Simulation summary

Crystal & Space group & Case & Theory & Remark & ω_max(Γ) [cm^-1] \\
\hline
rock-salt scandium monophosphide & Fm-3m & at 16 GPa & DFT-PBE & without LO-TO splitting & 384 \\
MgSnTe2 & R-3m & - & PET-OMat-S (machine-learned potential) & without LO-TO splitting & 190 \\
ScLiAs2O7 & C2 & - & DFT-PBE & without LO-TO splitting & 886 \\
boron nitride (BN) & - & 2D slab, +0.75% biaxial strain in its plane & non-SCC DFTB+LJ (tight binding) & without LO-TO splitting & 1360 \\